Compound, Space group, Case, Functional, Remark, Result
potassium lithium selenide (KLiSe), "Pnma, orthorhombic", -, PET-OMAD-S (machine-learned potential), -, "GH 16.21 GPa; Hill Young's modulus EH 39.88 GPa; max. Γ phonon freq. (computed cell) 331.2 cm-1; νH 0.230; speed of sound (longitudinal, polycrystalline) 3.929 km s⁻¹; transverse wave speed cT in a polycrystalline solid 2.326 km s⁻¹"
AuCu3Zn4, P4/mmm, -, DFT-r2SCAN, without LO-TO splitting, highest-frequency Γ mode without LO–TO splitting 209 cm-1
potassium beryllium phosphide (KBeP), "P-6m2, hexagonal", -, QSGW, -, computed smallest valence-to-conduction band gap at the same k-point 2.579 eV
Nb-Fe-Pd compound NbFe4Pd, "F-43m, cubic", -, vdW-DF-cx, -, computed energy gap 0.00 eV
Ag2GeMgSe4, "I-42m, tetragonal", -, PET-OMAD-S (machine-learned potential), without LO-TO splitting, highest-frequency Γ mode without LO–TO splitting 276 cm-1
ruthenium silicide (RuSi2), "P4/mmm, tetragonal", -, SevenNet-l3i5 (machine-learned potential), -, cell volume per atom 14.6 Å^3/atom
Ba-Ca-Pd compound BaCaPd, "P2_1/m, monoclinic", -, HISS, -, "average DOS within approximately ±0.2 eV of the Fermi level 0.426 states/eV per atom; GH 9.45 GPa; Hill Young's modulus EH 24.21 GPa; νH 0.281; speed of sound (longitudinal, polycrystalline) 2.766 km s⁻¹; transverse wave speed cT in a polycrystalline solid 1.527 km s⁻¹"
Ca2CdIBr5, Cm, +1.2% uniaxial strain along [010], vdW-DF-C09, -, E_strain 0.485 meV/atom; applied uniaxial stress (σ > 0 for tension) 0.427 GPa
calcium zinc tungsten oxide (Ca2ZnWO6), "I4/m, tetragonal", -, DFT-PBEsol, without LO-TO splitting, highest-frequency Γ mode without LO–TO splitting 843 cm-1
CuBC4N4 (copper(I) tetracyanoborate), "P-43m, cubic", -4.5% uniaxial strain along [001], DFT-HSE06, -, computed energy gap 4.74 eV
W-Ru-Ag compound WRu2Ag, "Ama2, orthorhombic", on the lattice of WRu2Ir, DFT-PBEsol, -, average DOS within approximately ±0.2 eV of the Fermi level 0.754 states/eV per atom
lanthanum yttrium oxide (LaY3O8), "Cm, monoclinic", -, DFT-PBEsol, -, ε∞ (isotropic average) 4.318; mean long-wavelength refractive index 2.078
Ge5SSe2Te2, R-3m, -, DFT-PBEsol, -, GH 47.65 GPa; Hill Young's modulus EH 114.0 GPa; C11 122.1 GPa; C12 26.32 GPa; C13 41.24 GPa; C33 101.9 GPa
SSr2Te, "P4/mmm, tetragonal", -, DFT-PBEsol, -, cell volume per atom 31.6 Å^3/atom
Lu4NO3, "Pm-3m, cubic", on the lattice of Sc4NO3, HSE12s+SOC, -, average DOS within approximately ±0.2 eV of the Fermi level 0.181 states/eV per atom
chalcopyrite AISe, "I-42d, tetragonal", -4.5% uniaxial strain along [110], DFT-r2SCAN, -, E_strain 7.192 meV/atom; applied uniaxial stress (σ > 0 for tension) -1.776 GPa
Au-Ag-Zn compound Au2AgZn, "P4/mmm, tetragonal", -, DFT-r2SCAN, doubtful, average Fermi velocity 11.21 10⁵ m/s
Sr-Mg compound SrMg5, "P6/mmm, hexagonal", -, DFT-HSE06, -, "C33 66.52 GPa; C44 23.95 GPa; νH 0.249; speed of sound (longitudinal, polycrystalline) 5.109 km s⁻¹; transverse wave speed cT in a polycrystalline solid 2.953 km s⁻¹; Debye temperature (elastic) 321.1 K"
Mo6RuAl, Pm-3, -, DFT-PBEsol, -, GH 90.56 GPa; Hill Young's modulus EH 243.7 GPa; C11 460.2 GPa; C12 163.7 GPa; C44 64.36 GPa; νH 0.345
La-Au compound LaAu4, "I4/mmm, tetragonal", -, DFT-PBEsol, -, cell volume per atom 20.9 Å^3/atom
Y-Zr-Sn compound YZrSn, "P4/nmm, tetragonal", -, DFT (LDA), -, average DOS within approximately ±0.2 eV of the Fermi level 0.855 states/eV per atom
YGe2, I4/mmm, -, DFT-PBEsol, without LO-TO splitting, highest-frequency Γ mode without LO–TO splitting 280 cm-1
Ge2HfO8Zr, "Cm, monoclinic", at 10 GPa, DFT-PBEsol, -, frequency of the lowest Γ-point optical mode (negative values denote imaginary frequencies) 83.78 cm-1; ε∞ (isotropic average) 4.191; mean long-wavelength refractive index 2.047
BrIOSr2, "C2/m, monoclinic", -, DFT-PBEsol, -, bulk modulus B 20 GPa